HfSiO4 (I41/amd), N on O's site, charge +3, spin 1, about C1 symmetry, nucleus: O with 1 Si at 1.63 Å and 2 Hf at 2.10 to 2.26 Å, 2.88 Å from the atom with the most spin; r2SCAN on HSE06 geometries (remark: this charge is never the stable one; a lower, rearranged state exists); ¹⁷O quadrupole coupling constant: -2.65 MHz; ∫(ρ↑ − ρ↓) dV over the atom's Voronoi cell: 0.011 electrons